First-principles data

* PdGa2 (space group I4/mcm): PET-MAD-S 1.6 (machine-learned potential) softest optical mode frequency at q = 0 (negative if unstable) 76.40 cm^-1
* GaAl2N3 (space group Immm): GGA-PBEsol softest optical mode frequency at q = 0 (negative if unstable) 192.0 cm^-1, isotropic average of the lattice thermal conductivity tensor at room temperature 25.37 W/(m K), average κ_L at room temperature (isotopically pure) 25.55 W/(m K)
* AgAlS2 (silver aluminium sulfide) (space group P42/m): r²SCAN softest optical mode frequency at q = 0 (negative if unstable) 39.17 cm^-1
* MgCd2ZnSe4 (space group Pm), at a pressure of 1 GPa: r²SCAN softest optical mode frequency at q = 0 (negative if unstable) 31.95 cm^-1, direction-averaged optical dielectric constant 5.713, long-wavelength index of refraction (isotropic average) 2.390